formula; space group; system; functional; remark; result
orthorhombic K2CuAuS4; Amm2, No. 38; -; r2SCAN; -; net magnetization 0.00 μB per atom
monoclinic Hf5TiN5; C2/m, No. 12; -; r2SCAN; -; E_f -1.72 eV atom⁻¹
Sc2Ti2O7; Fd-3m; -; r2SCAN; -; bulk modulus K 211 GPa
cubic Ti2VTc; Fm-3m, No. 225; (311) surface; r2SCAN; -; WF 3.54 eV
monoclinic ordered Sr0.5Ca0.5In2SbAs; P21/m, No. 11; -; HSE06+D3; -; "calculated minimum direct energy gap 0.17 eV; ρ 5.68 g/cm³; formation energy ΔEcp relative to the most competing phases 26 meV per atom"
tetragonal Hf2CN; I41/amd, No. 141; -; r2SCAN; -; "ρ 13.20 g/cm³; formation energy ΔEcp relative to the most competing phases -13 meV per atom; energy of cohesion 7.85 eV atom⁻¹; density of states at the Fermi energy 0.20 per eV per atom"
Lu3GaN; Pm-3m; (210) surface; r2SCAN; -; specific surface energy 1.58 J/m2
Cs3CdGaTe4; P212121; temperature: 300; Boltzmann equation in r2SCAN; -; mean phonon Γ/ω (r2SCAN, 300 K) 10.0 %
hexagonal Li2PtIn; P63/mmc, No. 194; -; r2SCAN; -; "ρ 7.63 g/cm³; formation energy ΔEcp relative to the most competing phases 74 meV per atom; energy of cohesion 3.37 eV atom⁻¹; density of states at the Fermi energy 0.32 per eV per atom"
tetragonal Ti2C; P42/mnm, No. 136; -; r2SCAN; -; "shear elastic modulus 115 GPa; elastic modulus 289 GPa"
orthorhombic Zr3GeO; Cmcm, No. 63; -; r2SCAN; -; "r2SCAN resistivity of a square wire of width 8 nm at 300 K, including any spin-orbit correction 47.8 uOhm cm; Drude relaxation time at 300 K (r2SCAN, with any spin-orbit correction) 13.0 fs; ρph(77 K) from Ziman's formula (r2SCAN, with any SOC correction) 4.98 uOhm cm; ħω_p (r2SCAN, incl. any SOC correction) 3.01 eV; phonon-limited TCR at 300 K (r2SCAN, including any SOC correction) 0.388 % per K; resistivity anisotropy ρ_max/ρ_min 3.14"
rhombohedral SrGe(BO3)2; R-3, No. 148; -; r2SCAN; -; V/N 10.8 A^3/atom
rhombohedral Zr8Re; R-3, No. 148; -; r2SCAN; -; E_f -0.07 eV atom⁻¹
GeSi6Se12S2; I-4; -; r2SCAN; -; "shear elastic modulus 3 GPa; elastic modulus 7 GPa"
triclinic ordered W0.5Mo0.5O3; P-1, No. 2; -; r2SCAN+U with the gap of HSE06, with independent particles; -; "extinction coefficient k of the film at 248 nm 1.61; film refractive index at 248 nm 2.87"
monoclinic CuTiO3; C2/m, No. 12; -; r2SCAN+U, with HSE06's ε∞; -; "ω_max(Γ) with LO–TO splitting 865 cm⁻¹; zero-frequency birefringence 2.55"
Li5Mg2AlP4; I-42m; -; r2SCAN; -; "shear elastic modulus 46 GPa; elastic modulus 109 GPa"
monoclinic Si3O6Se; Cm, No. 8; -; G0W0@r2SCAN, before the exciton; -; calculated G0W0 band gap without excitonic effects 4.18 eV
orthorhombic SrMgH4; Cmc21, No. 36; -; r2SCAN+rVV10; -; "shear elastic modulus 30 GPa; elastic modulus 72 GPa"
Mg4RhCu6Si6; Im-3m; -; PBEsol; -; net magnetization 0.00 μB per atom
orthorhombic Ni2WTe2; Pnma, No. 62; -; r2SCAN; -; "ρ 9.13 g/cm³; formation energy ΔEcp relative to the most competing phases 99 meV per atom; energy of cohesion 4.43 eV atom⁻¹; density of states at the Fermi energy 0.35 per eV per atom"
cubic NaCaHgBi; F-43m, No. 216; -; HSE06; -; calculated minimum direct energy gap 0.31 eV
Y4CON2; R-3m; -; PBEsol; the magnetic order is undecided; net magnetization 0.03 μB per atom
Cd4Te3Se; Pmm2; -; r2SCAN+rVV10; -; "shear elastic modulus 14 GPa; elastic modulus 37 GPa"
orthorhombic CuInSeS; Pmm2, No. 25; temperature: 300; Boltzmann equation in PET-MAD, on a structure that the potential relaxed and DFT didn't; -; "off-diagonal share of the lattice thermal conductivity at 300 K in an MLIP-based BTE calculation 1.00 %; relative contribution of four-phonon processes to the scattering of heat-carrying modes at 300 K, from the Boltzmann transport equation with a machine-learned potential 27.0 %; Λ50 at 300 K (phonon BTE, MLIP) 185.1 nm; a-axis lattice thermal conductivity at 300 K (BTE, machine-learned potential) 8.06 W/mK; lattice thermal conductivity along the b axis at 300 K from the Boltzmann transport equation with a machine-learning potential 6.95 W/mK; lattice thermal conductivity κL in the c direction at 300 K from the phonon BTE with a machine learning interatomic potential 5.52 W/mK"
tetragonal BeSiN2; P-4m2, No. 115; temperature: 300, mass of: Be, mass: 28.1; Boltzmann equation in the hybrid HSE06, with Be's mass set to 28.1; -; "wave-like tunneling fraction of κL at 300 K from the HSE06 Boltzmann transport equation with one element's atomic mass altered 0.07 %; relative contribution of four-phonon processes to the scattering of heat-carrying modes at 300 K, from the HSE06 Boltzmann transport equation with the atomic mass of one element modified 1.9 %; phonon mean free path at 50% cumulative lattice thermal conductivity at 300 K (BTE, HSE06, one element's mass changed) 142.3 nm; a-axis phonon thermal conductivity κph at T = 300 K from HSE06 Boltzmann transport with one element's mass artificially changed 150.97 W/mK; b-axis lattice thermal conductivity κ_lat at 300 K with mass substitution on one element (HSE06, phonon BTE) 150.97 W/mK; κ_lat,c (300 K, BTE, HSE06, mass substitution on one element) 103.58 W/mK"
cubic MgCu3; Pm-3m, No. 221; (221) surface; r2SCAN; -; WF 4.20 eV
orthorhombic KNiF5; Pna21, No. 33; temperature: 300; r2SCAN; -; "LTC in the direction of easiest heat flow at 300 K from the phonon Boltzmann equation at the r2SCAN level 0.66 W/mK; average LTC at 300 K excluding isotope scattering, from r2SCAN Boltzmann transport calculations 0.52 W/mK; 4-phonon to total scattering rate ratio for heat-carrying modes (phonon BTE, r2SCAN, 300 K) 28.0 %; cutoff MFP giving half of the total lattice thermal conductivity at 300 K by the BTE with the r2SCAN meta-GGA 2.5 nm; BTE-calculated LTC along the a axis at 300 K using r2SCAN 0.42 W/mK; lattice thermal conductivity along the b axis at 300 K (BTE, r2SCAN) 0.49 W/mK"
orthorhombic Zn2AsN3; Cmc21, No. 36; -; HSE06; -; calculated band-gap energy 3.03 eV
hexagonal TiWN2; P63/mmc, No. 194; (10-11) surface; PBEsol; -; specific surface energy 1.63 J/m2
trigonal Ti3Ag7C2; P-3m1, No. 164; -; r2SCAN; -; "phonon contribution to the resistivity at T = 300 K along the best-conducting axis 6.81 uOhm cm; resistivity anisotropy ρ_max/ρ_min 4.21; ρph(77 K) from Ziman's formula with r2SCAN 1.39 uOhm cm; phonon-limited (1/ρ)(dρ/dT) at T = 300 K from r2SCAN 0.395 % per K; Drude relaxation time at 300 K (r2SCAN) 26.2 fs; unscreened plasma frequency ωp from the r²SCAN functional 4.52 eV"
rhombohedral NaSnN; R3m, No. 160; -; r2SCAN+rVV10; -; net magnetization 0.00 μB per atom